Relaxed structures from a DFT study of Hf(NMe2)4 adsorbed on bare ZrN(100)

They can include metastable forms and reference structures, such as a clean host or a free molecule. Learned potentials proposed many of the starting structures, and made any amorphous part.

A slab (8 C, 24 H, 1 Hf, 56 N and 52 Zr atoms), relaxed in r2SCAN+rVV10 with the first 52 atoms held:
141
Lattice="11.6696 0 0 0 11.6696 0 0 0 31" pbc="T T F"
N 0 0 5
Zr 2.244 0.449 5
N 4.488 0.898 5
Zr 6.732 1.347 5
N 8.977 1.795 5
Zr 11.221 2.244 5
N 1.795 2.693 5
Zr 4.04 3.142 5
N 6.284 3.591 5
Zr 8.528 4.04 5
N 10.772 4.488 5
Zr 1.347 4.937 5
N 3.591 5.386 5
Zr 5.835 5.835 5
N 8.079 6.284 5
Zr 10.323 6.732 5
N 0.898 7.181 5
Zr 3.142 7.63 5
N 5.386 8.079 5
Zr 7.63 8.528 5
N 9.874 8.977 5
Zr 0.449 9.425 5
N 2.693 9.874 5
Zr 4.937 10.323 5
N 7.181 10.772 5
Zr 9.425 11.221 5
Zr 0 0 7.289
N 2.244 0.449 7.289
Zr 4.488 0.898 7.289
N 6.732 1.347 7.289
Zr 8.977 1.795 7.289
N 11.221 2.244 7.289
Zr 1.795 2.693 7.289
N 4.04 3.142 7.289
Zr 6.284 3.591 7.289
N 8.528 4.04 7.289
Zr 10.772 4.488 7.289
N 1.347 4.937 7.289
Zr 3.591 5.386 7.289
N 5.835 5.835 7.289
Zr 8.079 6.284 7.289
N 10.323 6.732 7.289
Zr 0.898 7.181 7.289
N 3.142 7.63 7.289
Zr 5.386 8.079 7.289
N 7.63 8.528 7.289
Zr 9.874 8.977 7.289
N 0.449 9.425 7.289
Zr 2.693 9.874 7.289
N 4.937 10.323 7.289
Zr 7.181 10.772 7.289
N 9.425 11.221 7.289
Zr 2.261 0.459 9.572
N 4.484 0.897 9.624
Zr 6.705 1.355 9.589
N 8.967 1.795 9.602
Zr 11.225 2.242 9.578
N 1.808 2.696 9.615
N 6.292 3.591 9.573
Zr 8.508 4.034 9.576
N 10.773 4.488 9.608
Zr 1.37 4.937 9.57
N 3.591 5.385 9.621
Zr 5.817 5.816 9.588
N 8.069 6.281 9.604
Zr 10.324 6.737 9.577
N 0.902 7.177 9.605
Zr 3.147 7.609 9.585
N 5.386 8.079 9.616
Zr 7.63 8.525 9.58
N 9.871 8.978 9.601
Zr 0.445 9.426 9.576
N 2.694 9.872 9.611
Zr 4.933 10.345 9.586
N 7.176 10.778 9.611
Zr 9.419 11.219 9.579
N 0.008 11.668 9.602
Zr 4.062 3.146 9.7
N 2.226 0.436 11.849
Zr 8.995 1.787 11.765
Zr 1.753 2.683 11.779
Zr 6.34 3.602 11.844
Zr 10.77 4.492 11.758
N 1.329 4.942 11.846
Zr 8.087 6.3 11.766
Zr 0.885 7.184 11.766
Zr 5.386 8.086 11.773
Zr 9.872 8.977 11.772
Zr 2.685 9.868 11.768
Zr 7.185 10.766 11.771
Zr 11.662 11.66 11.762
Zr 4.471 0.88 11.918
N 6.754 1.325 11.883
N 11.224 2.245 11.926
N 8.566 4.048 11.852
Zr 3.575 5.398 11.914
N 5.844 5.866 11.888
N 10.327 6.733 11.92
N 3.13 7.636 11.911
N 7.628 8.529 11.92
N 0.442 9.426 11.912
N 4.931 10.316 11.914
N 9.422 11.214 11.921
N 4.053 3.145 12.081
N 4.121 1.075 14.285
H 7.306 1.653 14.268
H 8.59 2.884 14.3
N 6.628 3.654 14.256
H 8.204 5.05 14.312
N 3.331 5.11 14.283
H 6.577 5.766 14.264
H 2.034 1.478 14.422
Hf 4.526 3.248 14.358
H 1.494 4.048 14.425
H 1.323 5.795 14.473
H 2.444 11.443 14.463
H 6.059 0.283 14.608
H 4.895 6.507 14.587
C 7.583 2.623 14.676
C 7.167 4.95 14.679
C 2.786 0.767 14.795
C 1.971 4.964 14.798
H 3.282 7.131 14.905
H 4.744 10.836 14.948
C 5.053 0.219 15.026
C 3.922 6.243 15.005
H 7.667 2.539 15.767
H 7.204 5.06 15.77
H 2.763 0.783 15.89
H 1.959 4.945 15.894
H 5.101 0.49 16.091
H 4.052 6.024 16.076
H 2.383 2.873 16.524
N 4.469 3.245 16.457
H 6.485 3.613 16.947
C 3.235 3.03 17.188
C 5.524 3.44 17.425
H 3.301 2.148 17.848
H 2.99 3.888 17.835
H 5.637 2.566 18.09
H 5.321 4.304 18.082

A slab (8 C, 24 H, 1 Hf, 56 N and 52 Zr atoms), relaxed in r2SCAN+rVV10 with the first 52 atoms held:
141
Lattice="11.6696 0 0 0 11.6696 0 0 0 31" pbc="T T F"
N 0 0 5
Zr 2.244 0.449 5
N 4.488 0.898 5
Zr 6.732 1.347 5
N 8.977 1.795 5
Zr 11.221 2.244 5
N 1.795 2.693 5
Zr 4.04 3.142 5
N 6.284 3.591 5
Zr 8.528 4.04 5
N 10.772 4.488 5
Zr 1.347 4.937 5
N 3.591 5.386 5
Zr 5.835 5.835 5
N 8.079 6.284 5
Zr 10.323 6.732 5
N 0.898 7.181 5
Zr 3.142 7.63 5
N 5.386 8.079 5
Zr 7.63 8.528 5
N 9.874 8.977 5
Zr 0.449 9.425 5
N 2.693 9.874 5
Zr 4.937 10.323 5
N 7.181 10.772 5
Zr 9.425 11.221 5
Zr 0 0 7.289
N 2.244 0.449 7.289
Zr 4.488 0.898 7.289
N 6.732 1.347 7.289
Zr 8.977 1.795 7.289
N 11.221 2.244 7.289
Zr 1.795 2.693 7.289
N 4.04 3.142 7.289
Zr 6.284 3.591 7.289
N 8.528 4.04 7.289
Zr 10.772 4.488 7.289
N 1.347 4.937 7.289
Zr 3.591 5.386 7.289
N 5.835 5.835 7.289
Zr 8.079 6.284 7.289
N 10.323 6.732 7.289
Zr 0.898 7.181 7.289
N 3.142 7.63 7.289
Zr 5.386 8.079 7.289
N 7.63 8.528 7.289
Zr 9.874 8.977 7.289
N 0.449 9.425 7.289
Zr 2.693 9.874 7.289
N 4.937 10.323 7.289
Zr 7.181 10.772 7.289
N 9.425 11.221 7.289
N 0 0.003 9.602
Zr 2.226 0.436 9.578
N 4.48 0.899 9.599
Zr 6.736 1.354 9.577
N 8.982 1.793 9.609
Zr 11.224 2.224 9.583
N 1.793 2.697 9.616
Zr 4.042 3.142 9.58
N 6.283 3.591 9.602
Zr 8.525 4.04 9.58
N 10.774 4.484 9.616
Zr 1.343 4.958 9.583
N 3.585 5.388 9.609
Zr 5.83 5.827 9.577
N 8.087 6.283 9.599
Zr 10.34 6.745 9.578
N 0.897 7.178 9.602
Zr 3.12 7.629 9.575
N 5.381 8.079 9.608
Zr 7.638 8.526 9.573
N 9.876 8.981 9.613
N 2.691 9.87 9.614
Zr 4.929 10.325 9.573
N 7.186 10.772 9.608
Zr 9.446 11.222 9.574
Zr 0.449 9.425 9.724
Zr 4.496 0.917 11.757
Zr 8.968 1.794 11.777
Zr 1.801 2.696 11.777
Zr 6.283 3.591 11.773
Zr 10.765 4.485 11.777
Zr 3.598 5.387 11.777
Zr 8.071 6.265 11.757
Zr 5.4 8.068 11.764
Zr 9.798 8.966 11.799
Zr 2.768 9.885 11.8
Zr 7.166 10.783 11.764
Zr 11.66 0.04 11.899
N 2.261 0.463 11.882
N 6.734 1.35 11.92
N 11.217 2.259 11.887
N 4.043 3.143 11.917
N 8.523 4.039 11.917
N 1.349 4.921 11.887
N 5.833 5.832 11.92
N 10.305 6.718 11.881
Zr 0.905 7.141 11.898
N 3.168 7.625 11.866
N 7.616 8.526 11.886
N 4.95 10.325 11.886
N 9.398 11.225 11.864
N 0.448 9.425 12.094
H 9.069 7.772 14.066
H 3.483 11.075 14.065
Hf 0.445 9.423 14.217
N 11.591 0.021 14.253
H 10.023 1.459 14.32
H 2.529 5.714 14.319
N 0.966 7.156 14.253
H 1.891 0.774 14.42
H 10.663 6.408 14.417
H 3.054 7.42 14.451
H 9.503 11.42 14.451
H 0.617 2.001 14.581
H 0.265 5.176 14.573
C 10.281 0.458 14.731
C 2.275 6.714 14.731
C 0.896 0.956 14.817
C 11.658 6.221 14.813
C 9.1 8.291 15.031
C 3.458 10.552 15.029
H 8.21 8.944 15.073
H 4.347 9.898 15.064
N 10.324 9.029 15.191
N 2.234 9.815 15.196
H 10.271 0.584 15.823
H 2.284 6.588 15.823
H 8.973 7.521 15.811
H 3.592 11.321 15.809
H 0.944 0.883 15.916
H 11.611 6.289 15.912
C 2.193 9.254 16.535
C 10.376 9.588 16.532
H 1.317 8.607 16.674
H 3.076 8.633 16.747
H 11.253 10.235 16.665
H 9.494 10.208 16.751
H 10.424 8.799 17.3
H 2.151 10.041 17.305

A slab (8 C, 24 H, 1 Hf, 56 N and 52 Zr atoms), relaxed in r2SCAN+rVV10 with the first 52 atoms held:
141
Lattice="11.6696 0 0 0 11.6696 0 0 0 31" pbc="T T F"
N 0 0 5
Zr 2.244 0.449 5
N 4.488 0.898 5
Zr 6.732 1.347 5
N 8.977 1.795 5
Zr 11.221 2.244 5
N 1.795 2.693 5
Zr 4.04 3.142 5
N 6.284 3.591 5
Zr 8.528 4.04 5
N 10.772 4.488 5
Zr 1.347 4.937 5
N 3.591 5.386 5
Zr 5.835 5.835 5
N 8.079 6.284 5
Zr 10.323 6.732 5
N 0.898 7.181 5
Zr 3.142 7.63 5
N 5.386 8.079 5
Zr 7.63 8.528 5
N 9.874 8.977 5
Zr 0.449 9.425 5
N 2.693 9.874 5
Zr 4.937 10.323 5
N 7.181 10.772 5
Zr 9.425 11.221 5
Zr 0 0 7.289
N 2.244 0.449 7.289
Zr 4.488 0.898 7.289
N 6.732 1.347 7.289
Zr 8.977 1.795 7.289
N 11.221 2.244 7.289
Zr 1.795 2.693 7.289
N 4.04 3.142 7.289
Zr 6.284 3.591 7.289
N 8.528 4.04 7.289
Zr 10.772 4.488 7.289
N 1.347 4.937 7.289
Zr 3.591 5.386 7.289
N 5.835 5.835 7.289
Zr 8.079 6.284 7.289
N 10.323 6.732 7.289
Zr 0.898 7.181 7.289
N 3.142 7.63 7.289
Zr 5.386 8.079 7.289
N 7.63 8.528 7.289
Zr 9.874 8.977 7.289
N 0.449 9.425 7.289
Zr 2.693 9.874 7.289
N 4.937 10.323 7.289
Zr 7.181 10.772 7.289
N 9.425 11.221 7.289
Zr 2.246 0.428 9.575
N 4.486 0.892 9.609
Zr 6.732 1.349 9.58
N 8.976 1.788 9.599
Zr 11.219 2.236 9.573
N 1.795 2.688 9.608
Zr 4.047 3.138 9.577
N 6.284 3.591 9.602
Zr 8.52 4.044 9.577
N 10.772 4.493 9.608
Zr 1.349 4.945 9.573
N 3.592 5.394 9.599
Zr 5.835 5.832 9.58
N 8.081 6.289 9.609
Zr 10.322 6.754 9.575
N 0.893 7.183 9.613
Zr 3.13 7.648 9.578
N 5.391 8.081 9.616
Zr 7.651 8.532 9.583
N 9.871 8.977 9.602
N 2.696 9.874 9.602
Zr 4.917 10.32 9.583
N 7.177 10.77 9.616
Zr 9.438 11.203 9.578
N 0.004 11.667 9.613
Zr 0.449 9.425 9.724
Zr 11.659 0.076 11.799
Zr 4.487 0.906 11.777
Zr 8.958 1.803 11.757
Zr 1.807 2.708 11.764
Zr 6.284 3.591 11.773
Zr 10.761 4.474 11.764
Zr 3.61 5.378 11.757
Zr 8.081 6.276 11.777
Zr 0.908 7.105 11.799
Zr 5.389 8.073 11.777
Zr 7.178 10.778 11.777
N 2.249 0.476 11.866
N 6.732 1.351 11.917
N 11.219 2.258 11.885
N 4.043 3.14 11.92
N 8.524 4.041 11.92
N 1.348 4.924 11.886
N 5.835 5.831 11.917
N 10.319 6.706 11.866
N 3.156 7.612 11.882
N 7.615 8.525 11.887
Zr 9.834 8.969 11.899
Zr 2.733 9.882 11.899
N 4.952 10.326 11.887
N 9.412 11.239 11.881
N 0.449 9.425 12.095
H 10.489 0.811 14.067
H 2.078 6.376 14.068
Hf 0.448 9.426 14.218
H 8.401 7.354 14.319
N 9.848 8.913 14.253
N 2.718 9.94 14.253
H 4.164 11.499 14.32
H 3.457 7.965 14.419
H 9.111 10.889 14.418
H 2.459 0.359 14.452
H 10.106 6.823 14.453
H 4.694 9.23 14.572
H 7.872 9.624 14.57
C 9.402 7.606 14.731
C 3.163 11.247 14.732
C 3.649 8.959 14.813
C 8.918 9.894 14.812
C 11.009 0.777 15.033
C 1.557 6.407 15.033
H 0.002 1.659 15.072
H 0.895 5.524 15.07
N 0.831 7.637 15.199
N 0.065 11.216 15.197
H 10.24 0.916 15.812
H 2.326 6.268 15.812
H 9.275 7.598 15.823
H 3.289 11.255 15.824
H 3.581 8.914 15.913
H 8.984 9.939 15.911
C 0.269 7.685 16.539
C 0.624 11.165 16.537
H 11.296 8.564 16.675
H 1.266 10.284 16.672
H 1.251 0.373 16.752
H 11.313 6.805 16.752
H 1.057 7.724 17.309
H 11.506 11.124 17.306

The free adsorbate (8 C, 24 H, 1 Hf and 4 N atoms), relaxed in r2SCAN+rVV10:
37
pbc="F F F"
Hf 0.001 -0.027 -0.035
C 2.879 -0.644 -0.229
N 1.879 0.271 -0.742
C 2.449 1.277 -1.607
H 3.377 -1.203 -1.035
H 3.661 -0.122 0.343
H 2.424 -1.381 0.445
H 2.942 0.828 -2.482
H 3.208 1.88 -1.084
H 1.671 1.951 -1.966
C -0.14 -2.876 -1.46
N -0.739 -1.792 -0.718
C -2.145 -2.018 -0.449
H -0.635 -3.027 -2.431
H 0.915 -2.668 -1.653
H -0.203 -3.829 -0.914
H -2.58 -1.165 0.089
H -2.31 -2.913 0.17
H -2.725 -2.144 -1.375
C 0.95 0.935 2.693
N 0.077 0.006 2.005
C -0.638 -0.841 2.933
H 1.508 1.547 1.976
H 1.686 0.414 3.325
H 0.387 1.619 3.347
H -1.281 -1.545 2.399
H 0.049 -1.431 3.56
H -1.273 -0.255 3.614
C -1.436 2.729 0.033
N -1.166 1.506 -0.691
C -1.91 1.441 -1.933
H -0.879 2.754 0.972
H -1.152 3.617 -0.552
H -2.505 2.831 0.278
H -1.708 0.503 -2.457
H -2.996 1.503 -1.762
H -1.641 2.265 -2.61

A slab (8 C, 24 H, 1 Hf, 56 N and 52 Zr atoms), relaxed in rev-vdW-DF2 with the first 52 atoms held:
141
Lattice="11.6754 0 0 0 11.6754 0 0 0 31.0155" pbc="T T F"
N 0 0 5.003
Zr 2.245 0.449 5.003
N 4.49 0.898 5.003
Zr 6.735 1.348 5.003
N 8.982 1.796 5.003
Zr 11.227 2.245 5.003
N 1.796 2.694 5.003
Zr 4.042 3.144 5.003
N 6.287 3.593 5.003
Zr 8.532 4.042 5.003
N 10.777 4.49 5.003
Zr 1.348 4.939 5.003
N 3.593 5.389 5.003
Zr 5.838 5.838 5.003
N 8.083 6.287 5.003
Zr 10.328 6.735 5.003
N 0.898 7.185 5.003
Zr 3.144 7.634 5.003
N 5.389 8.083 5.003
Zr 7.634 8.532 5.003
N 9.879 8.982 5.003
Zr 0.449 9.43 5.003
N 2.694 9.879 5.003
Zr 4.939 10.328 5.003
N 7.185 10.777 5.003
Zr 9.43 11.227 5.003
Zr 0 0 7.293
N 2.245 0.449 7.293
Zr 4.49 0.898 7.293
N 6.735 1.348 7.293
Zr 8.982 1.796 7.293
N 11.227 2.245 7.293
Zr 1.796 2.694 7.293
N 4.042 3.144 7.293
Zr 6.287 3.593 7.293
N 8.532 4.042 7.293
Zr 10.777 4.49 7.293
N 1.348 4.939 7.293
Zr 3.593 5.389 7.293
N 5.838 5.838 7.293
Zr 8.083 6.287 7.293
N 10.328 6.735 7.293
Zr 0.898 7.185 7.293
N 3.144 7.634 7.293
Zr 5.389 8.083 7.293
N 7.634 8.532 7.293
Zr 9.879 8.982 7.293
N 0.449 9.43 7.293
Zr 2.694 9.879 7.293
N 4.939 10.328 7.293
Zr 7.185 10.777 7.293
N 9.43 11.227 7.293
N 0.006 -0.001 9.608
Zr 2.263 0.458 9.576
N 4.487 0.899 9.626
Zr 6.71 1.356 9.594
N 8.973 1.795 9.605
Zr 11.231 2.244 9.579
N 1.808 2.697 9.62
N 6.293 3.593 9.58
Zr 8.512 4.037 9.578
N 10.778 4.491 9.611
Zr 1.371 4.94 9.573
N 3.594 5.387 9.628
Zr 5.82 5.819 9.592
N 8.074 6.286 9.607
Zr 10.329 6.739 9.578
N 0.902 7.181 9.609
Zr 3.148 7.613 9.589
N 5.388 8.083 9.62
Zr 7.632 8.53 9.581
N 9.877 8.983 9.608
Zr 0.446 9.431 9.578
N 2.696 9.876 9.614
Zr 4.935 10.35 9.589
N 7.18 10.783 9.616
Zr 9.424 11.225 9.579
Zr 4.062 3.147 9.695
Zr 8.999 1.79 11.769
Zr 1.755 2.686 11.785
Zr 10.775 4.495 11.763
N 1.33 4.943 11.849
Zr 8.091 6.303 11.769
Zr 0.886 7.189 11.771
Zr 5.388 8.089 11.777
Zr 9.877 8.982 11.779
Zr 2.686 9.873 11.773
Zr 7.188 10.772 11.777
Zr 11.669 11.667 11.768
N 2.228 0.437 11.854
Zr 4.475 0.881 11.92
N 6.759 1.328 11.893
N 11.229 2.246 11.924
Zr 6.344 3.605 11.85
N 8.568 4.05 11.858
Zr 3.575 5.397 11.922
N 5.846 5.867 11.893
N 10.332 6.739 11.918
N 3.132 7.639 11.917
N 7.632 8.534 11.918
N 0.442 9.431 11.913
N 4.933 10.321 11.917
N 9.428 11.221 11.919
N 4.055 3.144 12.075
N 4.139 1.048 14.302
H 7.386 1.685 14.279
H 8.637 2.966 14.329
N 6.641 3.674 14.268
N 3.304 5.078 14.304
H 8.177 5.134 14.292
H 6.51 5.793 14.286
H 2.024 1.329 14.422
Hf 4.537 3.234 14.378
H 1.506 3.923 14.407
H 1.254 5.672 14.468
H 2.538 11.312 14.471
H 6.128 0.351 14.622
C 7.629 2.67 14.696
C 7.144 4.992 14.683
H 4.822 6.53 14.656
C 2.817 0.66 14.804
C 1.94 4.864 14.798
H 3.17 7.103 14.937
H 4.864 10.822 14.919
C 5.116 0.219 15.03
C 3.841 6.229 15.049
H 7.701 2.582 15.796
H 7.207 5.101 15.782
H 2.786 0.667 15.908
H 1.911 4.829 15.902
H 5.14 0.464 16.111
H 3.952 6.007 16.129
H 2.429 2.749 16.538
N 4.505 3.225 16.485
H 6.511 3.69 16.983
C 3.278 2.94 17.211
C 5.55 3.47 17.459
H 3.385 2.048 17.866
H 2.986 3.783 17.875
H 5.702 2.596 18.13
H 5.302 4.329 18.121

A slab (8 C, 24 H, 1 Hf, 56 N and 52 Zr atoms), relaxed in vdW-DF2 with the first 52 atoms held:
141
Lattice="11.9497 0 0 0 11.9497 0 0 0 31.744" pbc="T T F"
N 0 0 5.12
Zr 2.298 0.46 5.12
N 4.596 0.92 5.12
Zr 6.894 1.379 5.12
N 9.192 1.838 5.12
Zr 11.49 2.298 5.12
N 1.838 2.758 5.12
Zr 4.137 3.217 5.12
N 6.435 3.677 5.12
Zr 8.733 4.137 5.12
N 11.03 4.596 5.12
Zr 1.379 5.056 5.12
N 3.677 5.515 5.12
Zr 5.975 5.975 5.12
N 8.273 6.435 5.12
Zr 10.571 6.894 5.12
N 0.92 7.353 5.12
Zr 3.217 7.813 5.12
N 5.515 8.273 5.12
Zr 7.813 8.733 5.12
N 10.111 9.192 5.12
Zr 0.46 9.651 5.12
N 2.758 10.111 5.12
Zr 5.056 10.571 5.12
N 7.353 11.03 5.12
Zr 9.651 11.49 5.12
Zr 0 0 7.464
N 2.298 0.46 7.464
Zr 4.596 0.92 7.464
N 6.894 1.379 7.464
Zr 9.192 1.838 7.464
N 11.49 2.298 7.464
Zr 1.838 2.758 7.464
N 4.137 3.217 7.464
Zr 6.435 3.677 7.464
N 8.733 4.137 7.464
Zr 11.03 4.596 7.464
N 1.379 5.056 7.464
Zr 3.677 5.515 7.464
N 5.975 5.975 7.464
Zr 8.273 6.435 7.464
N 10.571 6.894 7.464
Zr 0.92 7.353 7.464
N 3.217 7.813 7.464
Zr 5.515 8.273 7.464
N 7.813 8.733 7.464
Zr 10.111 9.192 7.464
N 0.46 9.651 7.464
Zr 2.758 10.111 7.464
N 5.056 10.571 7.464
Zr 7.353 11.03 7.464
N 9.651 11.49 7.464
N 0.009 -0.001 9.848
Zr 2.322 0.474 9.807
Zr 6.857 1.392 9.829
N 9.181 1.837 9.844
Zr 11.497 2.296 9.804
N 6.443 3.678 9.822
Zr 8.706 4.13 9.81
Zr 1.411 5.055 9.806
Zr 5.95 5.948 9.827
N 8.261 6.433 9.846
Zr 10.573 6.9 9.802
N 0.924 7.349 9.848
Zr 3.224 7.787 9.819
Zr 7.812 8.731 9.806
N 10.108 9.194 9.846
Zr 0.455 9.652 9.804
Zr 5.049 10.6 9.82
Zr 9.644 11.487 9.805
N 4.591 0.921 9.87
N 1.852 2.762 9.862
N 11.031 4.596 9.854
N 3.678 5.513 9.866
N 5.515 8.274 9.863
N 2.759 10.107 9.857
N 7.347 11.038 9.859
Zr 4.162 3.223 9.964
Zr 9.221 1.825 12.049
Zr 8.285 6.461 12.049
N 2.277 0.443 12.124
Zr 1.782 2.746 12.077
N 8.772 4.146 12.132
Zr 11.021 4.602 12.051
N 1.358 5.062 12.121
Zr 0.899 7.359 12.057
Zr 5.519 8.283 12.065
Zr 10.108 9.196 12.069
Zr 2.747 10.097 12.06
Zr 7.361 11.026 12.066
Zr 11.943 11.935 12.056
Zr 4.569 0.896 12.236
N 6.918 1.357 12.163
N 11.49 2.297 12.187
Zr 6.495 3.688 12.164
Zr 3.655 5.533 12.229
N 5.986 6.009 12.168
N 10.573 6.897 12.181
N 3.204 7.82 12.183
N 7.812 8.736 12.183
N 0.452 9.65 12.176
N 5.048 10.564 12.187
N 9.649 11.484 12.183
N 4.147 3.221 12.408
N 6.754 3.724 14.646
N 4.211 1.085 14.674
H 7.441 1.704 14.701
N 3.418 5.272 14.665
H 6.708 5.858 14.709
H 2.094 1.427 14.785
H 8.726 2.923 14.755
Hf 4.605 3.326 14.768
H 1.523 4.273 14.796
H 8.331 5.15 14.785
H 1.414 6.03 14.855
H 2.549 11.679 14.862
H 5.016 6.659 14.997
H 6.174 0.314 15.051
C 7.712 2.673 15.106
C 7.289 5.037 15.12
C 2.852 0.74 15.178
C 2.022 5.169 15.177
H 3.41 7.314 15.294
H 4.873 11.116 15.341
C 5.16 0.222 15.439
C 4.035 6.417 15.402
H 7.76 2.601 16.199
H 7.289 5.118 16.214
H 2.814 0.772 16.272
H 2.001 5.146 16.272
H 5.171 0.478 16.509
H 4.144 6.2 16.475
H 2.398 2.973 16.91
N 4.507 3.318 16.902
H 6.532 3.643 17.461
C 3.227 3.112 17.606
C 5.558 3.484 17.915
H 2.976 3.971 18.249
H 3.262 2.224 18.257
H 5.635 2.598 18.568
H 5.352 4.345 18.573

A slab (52 N and 52 Zr atoms), relaxed in rev-vdW-DF2 with the first 52 atoms held:
104
Lattice="11.6754 0 0 0 11.6754 0 0 0 31.0155" pbc="T T F"
N 0 0 5.003
Zr 2.245 0.449 5.003
N 4.49 0.898 5.003
Zr 6.735 1.348 5.003
N 8.982 1.796 5.003
Zr 11.227 2.245 5.003
N 1.796 2.694 5.003
Zr 4.042 3.144 5.003
N 6.287 3.593 5.003
Zr 8.532 4.042 5.003
N 10.777 4.49 5.003
Zr 1.348 4.939 5.003
N 3.593 5.389 5.003
Zr 5.838 5.838 5.003
N 8.083 6.287 5.003
Zr 10.328 6.735 5.003
N 0.898 7.185 5.003
Zr 3.144 7.634 5.003
N 5.389 8.083 5.003
Zr 7.634 8.532 5.003
N 9.879 8.982 5.003
Zr 0.449 9.43 5.003
N 2.694 9.879 5.003
Zr 4.939 10.328 5.003
N 7.185 10.777 5.003
Zr 9.43 11.227 5.003
Zr 0 0 7.293
N 2.245 0.449 7.293
Zr 4.49 0.898 7.293
N 6.735 1.348 7.293
Zr 8.982 1.796 7.293
N 11.227 2.245 7.293
Zr 1.796 2.694 7.293
N 4.042 3.144 7.293
Zr 6.287 3.593 7.293
N 8.532 4.042 7.293
Zr 10.777 4.49 7.293
N 1.348 4.939 7.293
Zr 3.593 5.389 7.293
N 5.838 5.838 7.293
Zr 8.083 6.287 7.293
N 10.328 6.735 7.293
Zr 0.898 7.185 7.293
N 3.144 7.634 7.293
Zr 5.389 8.083 7.293
N 7.634 8.532 7.293
Zr 9.879 8.982 7.293
N 0.449 9.43 7.293
Zr 2.694 9.879 7.293
N 4.939 10.328 7.293
Zr 7.185 10.777 7.293
N 9.43 11.227 7.293
N 0 0 9.614
Zr 2.245 0.449 9.583
N 4.49 0.898 9.614
Zr 6.736 1.347 9.583
N 8.981 1.796 9.614
Zr 11.226 2.245 9.583
N 1.796 2.694 9.614
Zr 4.042 3.143 9.583
N 6.287 3.592 9.614
Zr 8.532 4.042 9.583
N 10.777 4.49 9.614
Zr 1.347 4.94 9.583
N 3.593 5.389 9.614
Zr 5.838 5.838 9.583
N 8.083 6.287 9.614
Zr 10.328 6.736 9.583
N 0.898 7.185 9.614
Zr 3.143 7.634 9.583
N 5.389 8.083 9.614
Zr 7.634 8.532 9.583
N 9.879 8.981 9.614
Zr 0.449 9.43 9.583
N 2.694 9.879 9.614
Zr 4.94 10.329 9.583
N 7.185 10.777 9.614
Zr 9.43 11.226 9.583
Zr 0 0 11.781
Zr 4.49 0.898 11.781
Zr 8.981 1.796 11.781
Zr 1.796 2.694 11.781
Zr 6.287 3.593 11.781
Zr 10.777 4.49 11.781
Zr 3.593 5.389 11.781
Zr 8.083 6.287 11.781
Zr 0.898 7.185 11.781
Zr 5.389 8.083 11.782
Zr 9.879 8.981 11.781
Zr 2.694 9.879 11.781
Zr 7.185 10.777 11.781
N 2.245 0.449 11.918
N 6.736 1.347 11.918
N 11.226 2.245 11.918
N 4.041 3.143 11.918
N 8.532 4.042 11.918
N 1.347 4.939 11.918
N 5.838 5.838 11.918
N 10.329 6.736 11.918
N 3.143 7.634 11.918
N 7.634 8.532 11.918
N 0.449 9.43 11.918
N 4.939 10.328 11.918
N 9.43 11.226 11.918

A slab (52 N and 52 Zr atoms), relaxed in vdW-DF2 with the first 52 atoms held:
104
Lattice="11.9497 0 0 0 11.9497 0 0 0 31.744" pbc="T T F"
N 0 0 5.12
Zr 2.298 0.46 5.12
N 4.596 0.92 5.12
Zr 6.894 1.379 5.12
N 9.192 1.838 5.12
Zr 11.49 2.298 5.12
N 1.838 2.758 5.12
Zr 4.137 3.217 5.12
N 6.435 3.677 5.12
Zr 8.733 4.137 5.12
N 11.03 4.596 5.12
Zr 1.379 5.056 5.12
N 3.677 5.515 5.12
Zr 5.975 5.975 5.12
N 8.273 6.435 5.12
Zr 10.571 6.894 5.12
N 0.92 7.353 5.12
Zr 3.217 7.813 5.12
N 5.515 8.273 5.12
Zr 7.813 8.733 5.12
N 10.111 9.192 5.12
Zr 0.46 9.651 5.12
N 2.758 10.111 5.12
Zr 5.056 10.571 5.12
N 7.353 11.03 5.12
Zr 9.651 11.49 5.12
Zr 0 0 7.464
N 2.298 0.46 7.464
Zr 4.596 0.92 7.464
N 6.894 1.379 7.464
Zr 9.192 1.838 7.464
N 11.49 2.298 7.464
Zr 1.838 2.758 7.464
N 4.137 3.217 7.464
Zr 6.435 3.677 7.464
N 8.733 4.137 7.464
Zr 11.03 4.596 7.464
N 1.379 5.056 7.464
Zr 3.677 5.515 7.464
N 5.975 5.975 7.464
Zr 8.273 6.435 7.464
N 10.571 6.894 7.464
Zr 0.92 7.353 7.464
N 3.217 7.813 7.464
Zr 5.515 8.273 7.464
N 7.813 8.733 7.464
Zr 10.111 9.192 7.464
N 0.46 9.651 7.464
Zr 2.758 10.111 7.464
N 5.056 10.571 7.464
Zr 7.353 11.03 7.464
N 9.651 11.49 7.464
Zr 2.298 0.46 9.813
Zr 6.894 1.379 9.813
Zr 11.49 2.298 9.813
Zr 4.137 3.217 9.813
Zr 8.733 4.136 9.813
Zr 1.379 5.056 9.813
Zr 5.975 5.975 9.813
Zr 10.571 6.894 9.813
Zr 3.217 7.813 9.813
Zr 7.813 8.733 9.813
Zr 0.46 9.652 9.813
Zr 5.056 10.571 9.813
Zr 9.652 11.49 9.813
N 0 0 9.861
N 4.596 0.919 9.861
N 9.192 1.838 9.861
N 1.839 2.758 9.861
N 6.434 3.677 9.861
N 11.03 4.596 9.861
N 3.677 5.515 9.861
N 8.273 6.434 9.861
N 0.919 7.354 9.861
N 5.515 8.273 9.861
N 10.111 9.192 9.861
N 2.758 10.111 9.861
N 7.354 11.031 9.861
Zr 0 0 12.077
Zr 4.596 0.919 12.077
Zr 9.192 1.838 12.077
Zr 1.838 2.758 12.077
Zr 6.434 3.677 12.077
Zr 11.031 4.596 12.077
Zr 3.677 5.515 12.077
Zr 8.273 6.435 12.077
Zr 0.919 7.353 12.077
Zr 5.515 8.273 12.077
Zr 10.111 9.192 12.077
Zr 2.758 10.111 12.077
Zr 7.354 11.03 12.077
N 2.298 0.46 12.184
N 6.894 1.379 12.184
N 11.49 2.298 12.184
N 4.136 3.217 12.184
N 8.732 4.136 12.184
N 1.379 5.056 12.184
N 5.975 5.975 12.184
N 10.571 6.894 12.184
N 3.217 7.813 12.184
N 7.813 8.733 12.184
N 0.46 9.652 12.184
N 5.056 10.571 12.184
N 9.652 11.49 12.184
